{"formula": "gas-phase abstraction Al(N(CH3)2)3 + NH2 → Al(CH3NCH2)(N(CH3)2)2 + NH3", "xc": "ωB97X-D3(BJ)", "Hirshfeld stockholder charge on the first product's aluminum atom [e]": 0.59, "interatomic distance R(N-H) of the newly created bond in the second product [Å]": 1.01, "Mayer bond order (MBO) of the newly formed N–H bond in the second product": 1.00, "Hirshfeld (stockholder) charge on the second product's N atom [e]": -0.33}